First-principles data

According to HSE06 hybrid DFT, Ga-site W (W_Ga) in zinc blende GaSb (F-43m) has a nearest-neighbour W–Sb distance, charge state +1 of 2.66 Å, a W dopant offset from the lattice site at q = +1 of 0.11 Å, a nearest-neighbour W–Sb distance, charge state 0 of 2.65 Å, a W dopant offset from the lattice site at q = 0 of 0.07 Å, a nearest-neighbour W–Sb distance, charge state -1 of 2.59 Å and a W dopant offset from the lattice site at q = -1 of 0.02 Å.
At the r²SCAN+rVV10 level, W on In's site in zinc-blende InSb (F-43m) shows a nearest-neighbour W–Sb distance, charge state +1 of 2.67 Å and a W dopant offset from the lattice site at q = +1 of 0.08 Å.